DFT results

Q: What does r2SCAN+rVV10 give for the reaction Al-O + H2 → Al-H + H-O of one molecule with one Al-O bond in amorphous phase of HfAl₂O₅ (at one 1.66 Å bond picked for a low transition state, with the attacked Al bonded to 4 O, and the leaving O to 2 Al at an angle of 139° to the bond, at the transition state) (remark: a learned potential made the glass; other bonds change too; the attacked bond doesn't fully break)?
A: The Bader charge of the attacked Al is 2.49 e, the Bader charge of the leaving O is -1.54 e, the Bader charge of the molecule's attacking H is -0.72 e and the Bader charge of the transferred H is 0.65 e.

Q: What does r2SCAN+rVV10 give for the reaction Al-O + H2 → Al-H + H-O of one molecule with one Al-O bond in amorphous phase of Al₂SiO₅ (at one 1.74 Å bond picked as typical, with the attacked Al bonded to 4 O, and the leaving O to 3 Al at angles of 100° and 129° to the bond, with the molecule beside it, before it reacts) (remark: a learned potential made the glass)?
A: The Bader charge of the attacked Al is 2.50 e, the Bader charge of the leaving O is -1.65 e, the Bader charge of the molecule's attacking H is 0.07 e and the Bader charge of the transferred H is -0.12 e.

Q: What does r2SCAN+rVV10 give for the reaction Al-N + H2 → Al-H + H-N of one molecule with one Al-N bond in amorphous phase of Al₃O₃N (at one 1.97 Å bond picked as typical, with the attacked Al bonded to 3 O and 2 N, and the leaving N to 4 Al at angles of 88°, 98° and 124° to the bond, before the molecule comes) (remark: a learned potential made the glass)?
A: The Bader charge of the attacked Al is 2.47 e and the Bader charge of the leaving N is -2.37 e.